First-principles data

According to DFT (PBEsol), MgHf2C (P63/mmc) has a K0 of 103 GPa.